First-principles data

We ran transition-state theory on rev-vdW-DF2//r2SCAN+rVV10 on bis(ethylcyclopentadienyl)ruthenium adsorbed on amorphous Si₃N₄ with 4.3×10¹⁴ cm⁻² NH₂ and 4.3×10¹⁴ cm⁻² NH (1.16 nm² of surface per supercell) (remark: not checked against measurements; crowded by its periodic images; one patch of a glass that a learned potential made; the slab has a lower form) and found that its activation energy of non-dissociative desorption at 250 °C (Arrhenius) is 0.69 eV, its log10 k_des (k_des in s⁻¹) for desorption of the intact molecule at 150 °C is 9.3, its log10 k_des (k_des in s⁻¹) for desorption of the intact molecule at 250 °C is 10.9, its log10 k_des (k_des in s⁻¹) for desorption of the intact molecule at 350 °C is 12.0 and its log10 k_des (k_des in s⁻¹) for desorption of the intact molecule at 450 °C is 12.7. We ran r2SCAN on a Ga atom (with a share of the trapped electrons; neighbours O at 1.89, 1.95 and 1.96 Å; nearest metal Ga at 2.42 Å; 3.6 Å from the defect) at interstitial H (charge -1; as a hydroxyl; nearest metals Ga at 2.6 Å, Ga at 2.6 Å, Ga at 2.8 Å, Ga at 2.9 Å and Ga at 3.1 Å) in amorphous Ga₂O₃ (remark: not checked against measurements; a learned potential made the glass; metals trap two of the electrons, and in HSE06 such forms are almost never as stable as charge +1; includes a lasting rearrangement of the glass; without the cell's charged background, about 0.2 eV higher per unit of positive charge; with the core hole its sign may differ) and found that its Ga 1s XPS binding energy shift (initial-state approximation) referenced to the mean of all Ga sites in the defect-free film is -0.45 eV and its defect-induced initial-state shift in the Ga 1s binding energy of the same atom is -0.12 eV. We ran transition-state theory on RPBE//r2SCAN+rVV10 on the etch step (*Si)GeH2F + HF(g) → *SiH + GeH2F2(g) (HF breaking the last Ge-Si back bond) on Si(111), with one H on each top Si atom (1.15 nm² cell) (remark: r2SCAN+rVV10 missed its lab check on barriers) and found that its log10 of the pseudo-first-order rate constant in s⁻¹ per free site, from the gas at 1 Torr and 25 °C is -25.1, its log10 of the pseudo-first-order rate constant in s⁻¹ per free site, from the gas at 1 Torr and 250 °C is -13.2, its log10 of the pseudo-first-order rate constant in s⁻¹ per free site, from the gas at 1 Torr and 600 °C is -6.8 and its log10 k (k in s⁻¹) at 25 °C, starting from the adsorbed state is -17.7. We ran r2SCAN+rVV10 on interstitial hydrogen in In₃AlAs₄ [P4̄3m, No. 215] (atomically ordered alloy) and found that its closest hydrogen–arsenic distance, charge state +1 is 1.51 Å and its closest hydrogen–aluminum distance, charge state -1 is 1.67 Å. We ran harmonic transition-state theory on optB88-vdW//rev-vdW-DF2 on the splitting of SiH₂OH* into SiH₂* and OH* on the tetragonal MoSi₂(112) surface with silicon as the outermost layer (remark: the same calculation in rev-vdW-DF2 missed its lab check on barriers) and found that its log10 of the rate constant of the forward reaction in s⁻¹ at 200 °C is 12.0, its log10 of the rate constant of the forward reaction in s⁻¹ at 300 °C is 12.2, its log10 of the rate constant of the forward reaction in s⁻¹ at 400 °C is 12.3 and its log10(k_rev/s⁻¹) at 300 °C, per site at unit coverages is 8.1. When the elementary step NH₃* → NH₂* + H* on N-covered Rh(111) with 6.0 preadsorbed N atoms per nm² (slab area 1.01 × 10⁻¹⁴ cm² per cell) is calculated with RPBE//rev-vdW-DF2 (remark: the layer rearranges into a lower form than its reference; the layer has a lower arrangement that the search missed), the reverse activation barrier from the separately adsorbed products is 1.06 eV. We ran ωB97X-D3(BJ) on gaseous HOI (name: hypoiodous acid) and found that its vibrational zero-point energy is 0.347 eV. When interstitial titanium in baddeleyite-type HfO₂ (charge -1, spin 1/2, about C1 symmetry, nucleus: Hf with 7 O at 2.10 to 2.28 Å and 1 Ti at 2.58 Å, 2.58 Å from the atom with the most spin) is calculated with r2SCAN on HSE06 geometries, the N↑ − N↓ in the atom's Voronoi cell is 0.217 electrons. When a substitutional oxygen impurity at the fluorine site in CaF₂ [Fm3̄m, No. 225] (charge -1, atom: F with 4 Ca at 2.29 to 2.39 Å and 1 O at 2.83 Å, 2.8 Å from the defect) is calculated with PBEsol ΔSCF on r2SCAN geometries (remark: such values missed their lab check, which had only other elements), the F 1s BE shift vs. pristine crystal is -0.70 eV. We ran PBEsol on HSE06 geometries on B on Si's site next to N on O's site in alpha-quartz SiO2 [P3221] (charge +1, spin 1/2, about C1 symmetry, nucleus: B with 2 O at 1.32 to 1.33 Å and 1 N at 1.54 Å, part of the defect, 1.54 Å from the atom with the most spin) and found that its isotropic hyperfine parameter a for ¹¹B is -17.2 MHz, its axial part b of the boron-11 hyperfine tensor (where A∥ = a + 2b) is 2.63 MHz, its ¹¹B quadrupolar coupling constant C_Q is 3.21 MHz and its N↑ − N↓ in the atom's Voronoi cell is -0.003 electrons. When ZnCl₂ adsorbed on a bare amorphous InGaZnO₄ slab (non-dissociative adsorption, θ = 0.86 nm⁻²) is calculated with r2SCAN+rVV10 (remark: not checked against measurements; one small patch, and a learned potential made the glass), the E_ad (negative values indicate attraction to the surface) is -2.99 eV. We ran optB88-vdW//r2SCAN+rVV10 on an inhibitor layer of (diethylamino)trimethylsilane (bound by SiMe3(NEt2) + H* → SiC3H9* + C4H11N) on amorphous Al2O3 with 7.2 OH per nm² (1.11 nm² cell) (remark: r2SCAN+rVV10 missed its lab check on layers' densities and losses; one patch of a glass that a learned potential made; the slab has a lower form; this layer may not form) and found that its reaction energy per additional molecule on increasing the coverage from 0 to 0.9 nm⁻² is -1.17 eV, its reaction energy per additional molecule on increasing the coverage from 0.9 to 1.8 nm⁻² is -1.21 eV, its reaction energy per additional molecule on increasing the coverage from 1.8 to 2.7 nm⁻² is -1.09 eV and its reaction energy per additional molecule on increasing the coverage from 2.7 to 3.6 nm⁻² is -0.40 eV. We ran a collision-limit estimate on PBE0-D3(BJ) on the gas-phase reaction InCl2(NiPr2) → InCl2 + NiPr2 (remark: not checked against measurements) and found that its log10 of the upper limit to the high-pressure-limit rate constant (s⁻¹) at 200 °C is -4.6, its log10 of the upper limit to the high-pressure-limit rate constant (s⁻¹) at 300 °C is -0.3 and its log10 of the upper limit to the high-pressure-limit rate constant (s⁻¹) at 400 °C is 2.7. We ran RPBE on a 2-atom Cu cluster on TiN(111) capped by 1 ML O occupying the N sites of the following layer (putative global minimum, unreacted with the surface) (remark: the same calculation in r2SCAN+rVV10 missed its lab check; an idealized termination) and found that its E_b = [n E_adatom/slab − E_cluster/slab − (n − 1) E_slab]/n is 0.28 eV, its adatom detachment energy (one atom, final state an isolated adatom) is 0.55 eV, its E_form per atom (vs. bulk metal) is 1.68 eV and its binding energy per atom relative to free atoms (positive = bound) is 1.36 eV. When interstitial H in a non-crystalline In-Ga-Zn mixed oxide (In:Ga:Zn = 2:1:3 by moles of metal) (E_F at the CBM, referenced to ½H₂) is calculated with HSE06 (remark: a learned potential made the glass; the activation energy is too high, to judge by measurements), the sample-to-sample standard deviation of the sum of the lowest formation energy and the long-range migration barrier, charge state +1 is 0.11 eV. We ran r2SCAN-D4//PBE0-D3(BJ) on the gas-phase reaction TeHPh → TeH + Ph (remark: not checked against measurements; spin-orbit coupling is treated only roughly) and found that its BDE at 298 K is 240.3 kJ mol⁻¹.